{"formula": "C2H16N2Na4O16P4Zn", "sg": "P-1, no. 2", "xc": "r2SCAN+rVV10", "mean Bader charge (Na) [e]": 0.89, "mean Bader charge (Zn) [e]": 1.46, "mean Bader charge (C) [e]": -0.90, "mean Bader charge (P) [e]": 3.67, "mean Bader charge (O) [e]": -1.48, "mean Bader charge (N) [e]": -1.20}
{"formula": "CuNiP2O7", "sg": "P-1", "xc": "r2SCAN+U", "mean Bader charge (Cu) [e]": 1.34, "mean Bader charge (Ni) [e]": 1.46, "mean Bader charge (P) [e]": 3.89, "mean Bader charge (O) [e]": -1.51}
{"formula": "Br4 Cd1 Li1 Na1", "sg": "Imma, no. 74", "xc": "r2SCAN+rVV10", "mean Bader charge (Na) [e]": 0.86, "mean Bader charge (Li) [e]": 0.90, "mean Bader charge (Cd) [e]": 1.10, "mean Bader charge (Br) [e]": -0.72}
{"formula": "Br4 Cl3 Se1 Y3", "sg": "P3m1, no. 156", "xc": "r2SCAN+rVV10", "mean Bader charge (Y) [e]": 2.08, "mean Bader charge (Se) [e]": -1.18, "mean Bader charge (Br) [e]": -0.71, "mean Bader charge (Cl) [e]": -0.74}
{"formula": "Br2 Cl2 Rb2 Sn1", "sg": "I4/mmm, no. 139", "xc": "r2SCAN+rVV10", "mean Bader charge (Rb) [e]": 0.88, "mean Bader charge (Sn) [e]": 1.27, "mean Bader charge (Br) [e]": -0.76, "mean Bader charge (Cl) [e]": -0.75}
{"formula": "LaEuTe4", "sg": "P4mm", "xc": "r2SCAN+rVV10", "mean Bader charge (La) [e]": 1.69, "mean Bader charge (Eu) [e]": 1.49, "mean Bader charge (Te) [e]": -0.79}
{"formula": "Sc2Mn2Fe15", "sg": "R-3m", "xc": "r²SCAN", "mean Bader charge (Sc) [e]": 1.59, "mean Bader charge (Mn) [e]": 0.32, "mean Bader charge (Fe) [e]": -0.25}
{"formula": "C4 Ni1 Y2", "sg": "Ibam, no. 72", "xc": "r²SCAN", "mean Bader charge (Y) [e]": 1.88, "mean Bader charge (Ni) [e]": 0.37, "mean Bader charge (C) [e]": -1.03}